Computed values

Task: estimate the RPBE result for Cl/c-TaN(100) (single adatom, clean distorted surface) (remark: not checked against measurements; the program warned about an electronic state; a soft, vacancy-free slab, unlike the real crystal).
Answer: E_ads (vs. isolated atom, negative = bound) -3.929 eV

Task: estimate the DFT-PBEsol result for a single Cu adatom on Bi-substituted Ru(0001) (Bi in 1/4 of the top layer) (remark: the same calculation in r2SCAN+rVV10 missed its lab check on metal adatoms; the clean slab's structure differs between functionals; the added element's arrangement is assumed).
Answer: E_ads (vs. isolated atom, negative = bound) -3.311 eV

Q: What does DFT-PBEsol give for a single Cu adatom on Cu(100) with Ni in a quarter of its top layer (remark: the same calculation in r2SCAN+rVV10 missed its lab check on metal adatoms; the added element's arrangement is assumed)?
A: The E_ads (vs. isolated atom, negative = bound) is -3.502 eV.

Q: What does RPBE give for a lone Mg ad-atom on Co(0001) (remark: the same calculation in r2SCAN+rVV10 missed its lab check on metal adatoms)?
A: The E_ads (vs. isolated atom, negative = bound) is -1.574 eV.

Q: What does DFT-PBEsol give for a single W adatom on W(110) with Pb in a quarter of its top layer (remark: the same calculation in r2SCAN+rVV10 missed its lab check on metal adatoms; the adatom is metastable, as it's lower once it enters or rearranges the surface; the added element's arrangement is assumed)?
A: The E_ads (vs. isolated atom, negative = bound) is -6.680 eV.

Q: What does DFT-PBEsol give for a single Ta adatom on Ir(111) (remark: the same calculation in r2SCAN+rVV10 missed its lab check on metal adatoms)?
A: The E_ads (vs. isolated atom, negative = bound) is -8.807 eV.

Task: estimate the rev-vdW-DF2 result for a single H adatom on clean AlN(10-10) (remark: not checked against measurements).
Answer: E_ads (vs. isolated atom, negative = bound) -2.560 eV

Q: What does DFT-PBEsol give for one Ru adatom on pseudomorphic 2 ML Ru/Rh(111) (remark: the same calculation in r2SCAN+rVV10 missed its lab check on metal adatoms; the added element's arrangement is assumed)?
A: The E_ads (vs. isolated atom, negative = bound) is -6.196 eV.

Q: What does RPBE give for an isolated Co adatom on strained Ta(110) (in-plane εxx = εyy = −1.5%) (remark: the same calculation in r2SCAN+rVV10 missed its lab check on metal adatoms; functionals disagree on its spin)?
A: The E_ads (vs. isolated atom, negative = bound) is -4.398 eV.

Task: estimate the r2SCAN+rVV10 result for a lone Pd ad-atom on Ag(111) (remark: this method missed its lab check on metal adatoms).
Answer: E_ads (vs. isolated atom, negative = bound) -3.066 eV

Task: estimate the r2SCAN+rVV10 result for a single Mo adatom on Mo(110) with a 3:1 Mo:Mn mixed surface layer (remark: this method missed its lab check on metal adatoms; the added element's arrangement is assumed).
Answer: E_ads (vs. isolated atom, negative = bound) -4.452 eV

Task: estimate the rev-vdW-DF2 result for a single B adatom on clean TiN(100) (remark: not checked against measurements).
Answer: E_ads (vs. isolated atom, negative = bound) -4.634 eV

Q: What does rev-vdW-DF2 give for a single Co atom adsorbed on the Cl-passivated Si(100)-2×1 surface with one Cl per dimer atom (remark: the same calculation in r2SCAN+rVV10 missed its lab check on metal adatoms; it lies within the top layers, so is no ordinary adatom; functionals disagree on its spin)?
A: The E_ads (vs. isolated atom, negative = bound) is -4.038 eV.

Task: estimate the r2SCAN+rVV10 result for an isolated Mn adatom on the clean (001) surface of tetragonal β-Mo2N-type W2N (remark: this method missed its lab check on metal adatoms; the adatom is metastable, as it's lower once it enters or rearranges the surface; the slab's magnetism may be an artefact; the surface is metastable, as it has a lower form).
Answer: E_ads (vs. isolated atom, negative = bound) -3.255 eV